Simulation summary

According to PET-OMat-S+D3(BJ) (machine-learned potential), InGa5As3P3 (space group P3m1) has a volume of 22.4 Å^3/atom.